r2SCAN+U+rVV10 predicts that 2H-YCuO2 [P63/mmc] has a K<sub>0</sub> of 129 GPa.

r2SCAN meta-GGA predicts that TiGeSi [Fdd2, No. 43] has a ΔH<sub>f</sub> of -0.43 eV/atom.

r2SCAN+rVV10 gives Rb<sub>2</sub>AsS<sub>3</sub> [C2/m, No. 12] a K<sub>0</sub> of 17 GPa.

r2SCAN+rVV10 predicts that Rb<sub>2</sub>SnO<sub>2</sub> [P-1, No. 2] has a mass density of 4.47 g cm⁻³, an energy relative to competing phases of -12 meV atom⁻¹ and an E<sub>coh</sub> of 3.71 eV/atom.

r2SCAN meta-GGA predicts that G-phase Cr<sub>6</sub>Ni<sub>16</sub>Si<sub>7</sub> has a magnetic moment of 0.28 μ_B/atom.

r2SCAN meta-GGA predicts that Zr5Si3H [P63/mcm] has a mass density of 5.76 g cm⁻³, an E<sub>coh</sub> of 5.82 eV/atom and a total density of states (TDOS) at E<sub>F</sub> of 0.457 per eV per atom.

r2SCAN meta-GGA predicts that the (100) surface of CsCoF<sub>6</sub> [R-3m, No. 166] has a surface energy of 0.08 J m⁻².

r2SCAN meta-GGA gives ordered Sr<sub>0.75</sub>Ca<sub>0.25</sub>TiO<sub>3</sub> [C2, No. 5] a ΔH<sub>f</sub> of -3.46 eV/atom.

r2SCAN meta-GGA predicts that Mn<sub>2</sub>FeSn<sub>3</sub> [Cmmm, No. 65] has an average volume per atom of 19.3 A^3/atom.

r2SCAN meta-GGA gives Li<sub>2</sub>RhO<sub>3</sub> [C2/m, No. 12] a mass density of 5.16 g cm⁻³, an energy relative to competing phases of -10 meV atom⁻¹, an E<sub>coh</sub> of 4.43 eV/atom and a total density of states (TDOS) at E<sub>F</sub> of 0.35 per eV per atom.

GGA-PBEsol predicts that the (210) surface of FeB-type ThSi has a surface energy of 1.33 J m⁻².

HSE06 hybrid DFT gives Cd<sub>2</sub>OTe [I-42d, No. 122] a calculated min. direct gap of 0.65 eV.

r2SCAN+U gives KMn<sub>3</sub>O<sub>6</sub> [C2/m, No. 12] a mass density of 3.52 g cm⁻³ and an energy relative to competing phases of 6 meV atom⁻¹.

HSE06 hybrid DFT gives beta-Li<sub>3</sub>PO<sub>4</sub> a calculated min. direct gap of 8.13 eV. Measurements on Li3PO4 (γ, Pnma) find a band gap of 8.0 eV (single crystal).

r2SCAN meta-GGA predicts that the (113) surface of ZrMnPt<sub>6</sub> [P4/mmm, No. 123] has a work function of 4.91 eV.

HSE06 hybrid DFT gives RbCr<sub>3</sub>O<sub>8</sub> [C2/m, No. 12] a calculated band gap E<sub>g</sub> of 3.20 eV.